(2×1)-reconstructed Si(100) with OH/H-capped dimers (one of each per dimer, every OH on the same side of the row) after OH→Cl exchange of 3.4 per nm², removal of one surface atom as SiCl(g), surface area of 1.18 nm² per cell by rev-vdW-DF2//r2SCAN+rVV10 (remark: not checked against measurements; an upper bound) => removal energy (at the easiest site found, with any ligands taken from the surface) 5.83 eV
AlN(10-10), with one NH2 on each top Al and one H on each top N, after adsorbing 4.3 HCl per nm², removal of one surface atom as NH3(g), 0.93 nm² cell by r2SCAN+rVV10 (remark: not checked against measurements; an upper bound) => removal energy (at the easiest site found, with any ligands taken from the surface) 0.98 eV
monolayer MoS2 with 11.5 F per nm² adsorbed, removal of one surface atom as MoF6(g), surface area of 1.40 nm² per cell by r2SCAN+rVV10 (remark: not checked against measurements; a rebuilt layer, which a real surface needn't reach; an upper bound; its electronic state is in doubt) => removal energy (at the easiest site found, with any ligands taken from the surface) 3.43 eV
Al(100) surface carrying 12.6 adsorbed fluorine atoms per nm², with no termination before adsorption, removal of one surface atom as Al(g), surface area of 1.27 nm² per cell by rev-vdW-DF2//r2SCAN+rVV10 (remark: not checked against measurements; a rebuilt layer, which a real surface needn't reach; an upper bound) => removal energy (at the easiest site found, with any ligands taken from the surface) 3.80 eV
Cu(111) surface carrying 6.1 adsorbed oxygen atoms per nm², with no termination before adsorption, removal of one surface atom as CuO(g), surface area of 0.66 nm² per cell by rev-vdW-DF2//r2SCAN+rVV10 (remark: not checked against measurements; an upper bound) => removal energy (at the easiest site found, with any ligands taken from the surface) 5.21 eV
initially adsorbate-free monoclinic HfO2(001) (restructured, HBr uptake of 5.7 molecules nm⁻²), removal of one surface atom as HfBr4(g), surface area of 1.05 nm² per cell by r2SCAN+rVV10 (remark: not checked against measurements; a rebuilt layer, which a real surface needn't reach; an upper bound) => removal energy (at the easiest site found, with any ligands taken from the surface) 4.06 eV
HF-treated amorphous InGaZnO4 (bare before treatment, 7.7 HF/nm² adsorbed), removal of one surface atom as ZnF2(g), surface area of 1.16 nm² per cell by RPBE//r2SCAN+rVV10 (remark: not checked against measurements; a rebuilt layer, which a real surface needn't reach; an upper bound; one patch of a glass that a learned potential made) => removal energy (at the easiest site found, with any ligands taken from the surface) 1.68 eV
surface obtained by adsorbing 5.2 HBr per nm² on the bare (101) face of anatase TiO2, removal of one surface atom as H2O(g), surface area of 1.16 nm² per cell by r2SCAN+rVV10 (remark: not checked against measurements; an upper bound) => removal energy (at the easiest site found, with any ligands taken from the surface) 1.70 eV